{"formula": "SiO2", "sg": "P6222", "case": "-1.5% biaxial strain in the (0001) plane", "observed": "unstrained SiO2 (high-quartz, P6222): a = 5.038, c = 5.46 Å; unstrained SiO2 (β-quartz, P6222): density = 2.53 g/cm³", "xc": "DFT-PBEsol", "lattice constant a [Å]": 5.007, "c-axis length [Å]": 5.661, "mass density [g/cc]": 2.435, "average nearest-neighbour interatomic distance [Å]": 1.613, "shortest Si–neighbor distance in the first coordination shell [Å]": 1.613, "longest Si bond length in the first coordination shell [Å]": 1.613}
{"formula": "Sr2ZrHfO6", "sg": "Amm2, #38", "case": "at p = 2 GPa", "xc": "PET-OMat-S (machine-learned potential)", "atomic volume [Å^3/atom]": 14.2}
{"formula": "TaW2MoS8", "sg": "Pmm2", "xc": "PBE+D3(BJ)", "lattice constant a [Å]": 3.192, "length of lattice vector b [Å]": 11.99, "c-axis length [Å]": 5.534, "mass density [g/cc]": 7.063, "average nearest-neighbour interatomic distance [Å]": 2.412}
{"formula": "GaIn6P7", "sg": "R3m", "case": "-2.4% biaxial strain in the (0001) plane", "xc": "PET-OMat-S (machine-learned potential)", "atomic volume [Å^3/atom]": 24.8}